First-principles data

Task: estimate the PBEsol result for monoclinic VMo3C2 (Pc) (+2% biaxial strain in the (001) plane).
Answer: longest distance from Mo to its first shell of neighbours 2.141 Å and strain normal to the (001) plane -1.564 %

Q: What does PBE give for monoclinic ordered NbW0.5Mo0.5O4 (C2/m) (+1.6% biaxial strain in the (100) plane)?
A: The longest distance from Mo to its first shell of neighbours is 2.090 Å and the strain normal to the (100) plane is -1.915 %.

Task: estimate the PBE result for Mo2SbS2 (P21/m) (-1% uniaxial strain along [001]).
Answer: longest distance from Mo to its first shell of neighbours 2.894 Å and mean transverse strain 0.245 %

Q: What does PBEsol give for orthorhombic W2MoO9 (Cmmm) (-0.8% biaxial strain in the (001) plane)?
A: The longest distance from Mo to its first shell of neighbours is 1.903 Å and the strain normal to the (001) plane is 0.095 %.

Q: What does PBE give for TiMo (Cmmm) (-1.6% uniaxial strain along [010])?
A: The longest distance from Mo to its first shell of neighbours is 3.193 Å and the mean transverse strain is 0.614 %.

Task: estimate the PBE result for orthorhombic Ti3MoN2 (Imm2) (-1% biaxial strain in the (001) plane).
Answer: longest distance from Mo to its first shell of neighbours 2.071 Å and strain normal to the (001) plane 0.844 %

Task: estimate the PBE+D3(BJ) result for orthorhombic ordered Mo0.25W0.75S2 (Imm2) (-1.6% biaxial strain in the (001) plane).
Answer: longest distance from Mo to its first shell of neighbours 2.409 Å and strain normal to the (001) plane 0.429 %

Task: estimate the r2SCAN result for orthorhombic ordered W0.5Mo0.5N (Pmm2) (-1.5% uniaxial strain along [100]).
Answer: longest distance from Mo to its first shell of neighbours 2.241 Å and mean transverse strain 0.357 %

Task: estimate the PBE result for monoclinic HfMo3N4 (C2/m) (+3.6% uniaxial strain along [100]).
Answer: longest distance from Mo to its first shell of neighbours 2.281 Å and mean transverse strain -0.908 %

Task: estimate the PBE result for a two-dimensional (2D) nanosheet of molybdenum trioxide (remark: doubtful).
Answer: longest distance from Mo to its first shell of neighbours 2.193 Å

Task: estimate the PBEsol result for orthorhombic Mo5B6 (Cmmm) (+3% biaxial strain in the (010) plane).
Answer: longest distance from Mo to its first shell of neighbours 2.442 Å and strain normal to the (010) plane -2.148 %

Q: What does PBEsol give for W2MoSi6 (Fmmm) (+0.75% uniaxial strain along [001])?
A: The longest distance from Mo to its first shell of neighbours is 2.617 Å and the mean transverse strain is -0.101 %.

Q: What does LDA give for monoclinic Mo3Mn3IrPt (Pm) (+3% biaxial strain in the (001) plane)?
A: The longest distance from Mo to its first shell of neighbours is 3.005 Å and the strain normal to the (001) plane is -2.470 %.

Q: What does PBEsol give for monoclinic FeMoSi2 (P2_1) (+1% biaxial strain in the (001) plane)?
A: The longest distance from Mo to its first shell of neighbours is 2.890 Å and the strain normal to the (001) plane is -0.969 %.

Task: estimate the PBE result for orthorhombic dimolybdenum carbide (Pbcn) (-1.5% uniaxial strain along [100]).
Answer: longest distance from Mo to its first shell of neighbours 2.126 Å and mean transverse strain 0.510 %

Task: estimate the PBE result for orthorhombic MoRuN2 (Cmc2_1).
Answer: longest distance from Mo to its first shell of neighbours 2.290 Å

Task: estimate the PBEsol result for WMo2Si6 (C222) (-4.5% uniaxial strain along [010]).
Answer: longest distance from Mo to its first shell of neighbours 2.645 Å and mean transverse strain 0.868 %

Q: What does PBE+D3(BJ) give for monoclinic Mo3ReS8 (Pm) (+0.8% biaxial strain in the (001) plane)?
A: The longest distance from Mo to its first shell of neighbours is 2.445 Å and the strain normal to the (001) plane is -0.537 %.

Q: What does r2SCAN give for Zr3NbMo2N6 (Cm) (-0.5% biaxial strain in the (010) plane)?
A: The longest distance from Mo to its first shell of neighbours is 2.367 Å and the strain normal to the (010) plane is 0.302 %.

Task: estimate the rVV10 result for orthorhombic ordered W0.25Mo0.75Te2 (Pmm2) (-2% biaxial strain in the (010) plane).
Answer: longest distance from Mo to its first shell of neighbours 2.754 Å and strain normal to the (010) plane 1.181 %

Q: What does PBEsol give for orthorhombic ScHfMo2Ga2 (Amm2) (+1.5% uniaxial strain along [010])?
A: The longest distance from Mo to its first shell of neighbours is 3.087 Å and the mean transverse strain is -0.437 %.

Task: estimate the rVV10 result for monoclinic ordered W0.5Mo0.5O3 (Pm) (+1.2% uniaxial strain along [010]).
Answer: longest distance from Mo to its first shell of neighbours 2.118 Å and mean transverse strain -0.597 %

Q: What does PBEsol give for monoclinic ordered W0.5Mo0.5GeSi (C2/m) (+0.75% biaxial strain in the (010) plane)?
A: The longest distance from Mo to its first shell of neighbours is 2.701 Å and the strain normal to the (010) plane is -0.402 %.

Task: estimate the r2SCAN result for monoclinic NbW2Mo (Pm) (at 6 GPa).
Answer: longest distance from Mo to its first shell of neighbours 2.771 Å and change in volume -2.096 %